DFT results

- LuIn3 [Pm-3m]: GGA-PBE D_calc 8.79 g/cm^3, energy above the convex hull of competing phases -45 meV per atom, atomization energy per atom 3.10 eV atom⁻¹, N(E_F) 0.52 per eV per atom